[hybrid DFT (HSE06)] N vacancy near the Si₃N₄/polar-Al₀.₂₅Ga₀.₇₅N interfaces, 1.4 Å deep in a-Si₃N₄ on N-face Al₀.₂₅Ga₀.₇₅N (000-1), interface 2, 3 Si neighbours (remark: one site in one model; a metastable level; not converged with the cell's size; this method missed its lab check; includes rebonding): ε_vert(0→-1) − E_VBM(Al₀.₂₅Ga₀.₇₅N) = 4.29 eV, structural relaxation energy after vertical charging, q = 0 to q = -1 = 1.88 eV, ε_vert(-1→0) − E_VBM(Al₀.₂₅Ga₀.₇₅N) = 1.06 eV, structural relaxation energy after vertical charging, q = -1 to q = 0 = 1.35 eV, ΔQ (0/-1) = 7.0 amu^½ Å